DFT results

r²SCAN run on Bi₂O₂Te (space group I4/mmm, No. 139), neutral Te-on-Bi antisite (Te_{Bi}), 25-site supercell finished: average displacement of first-nearest-neighbor atoms away from the defect site = -0.133 Å, largest displacement of a host atom = 0.169 Å
GGA-PBEsol run on ZrTi₃O₈ (space group I-42m, No. 121) finished: cell volume per atom = 10 Å³/atom
LDA run on Mo4S3Se5 (space group Pm) (remark: doubtful: it includes the strain energy of another functional's geometry) finished: enthalpy of formation = -0.9 eV per atom
LDA run on 9R-ZnS (space group R3m, No. 160) finished: a = 3.746 Å, c-axis lattice parameter = 27.64 Å, density = 4.334 g cm⁻³, mean nearest-neighbour distance = 2.296 Å, minimum interatomic distance = 2.295 Å; vs expt.: a = 3.82, c = 28.08 Å (9R, hexagonal axes), density = 4.13 g/cm³ (matraite (3R), calculated from cell for pure ZnS, X-ray)
LDA run on β-Cu₂HgI₄ (space group I-42m, No. 121), (101) slab, d_slab = 5.6 Å finished: electron affinity (EA) = 4.2 eV
PBE0@PBE run on rocksalt NaH finished: computed band gap Eg = 5.6 eV
LDA run on FePd (space group P63/mmc) finished: net spin moment = 1.5 Bohr magnetons per atom; vs expt.: FePd (disordered fcc, Fm-3m): saturation moment per atom = 1.5 μB (298 K, atomically disordered)
r2SCAN+rVV10 run on TaSn₄S₁₀ (space group P-3m1, No. 164) finished: density of electronic states g(E) within roughly 0.4 eV on either side of the Fermi level = 0.167 states/eV per atom
PET-OMAD-S (machine-learned potential) run on SnC₃Si₈ (space group Cm, No. 8) finished: bulk modulus B0 = 124 GPa
rSCAN run on Pt, film, in (111) orientation,, thickness t ≈ 9 Å finished: density of electronic states g(E) within roughly 0.2 eV on either side of the Fermi level = 1.812 states/eV per atom
r2SCAN+D4 run on Ga₄NP₃ (space group P-4m2, No. 115), neutral native P interstitial (Pᵢ), 32-site supercell finished: cell spin magnetic moment = 1 μB, largest local spin magnetic moment μ_spin = 0.100 μB
HSE run on HfTiO₄ (space group Pmma, No. 51), (100) slab, d_slab = 7.8 Å finished: computed band gap Eg = 3.9 eV; vs expt.: HfTiO4 (orthorhombic, Pbcn): optical gap = 3.42 eV (film, annealed, indirect allowed transition, XPS Hf:Ti 0.38:0.62, optical absorption)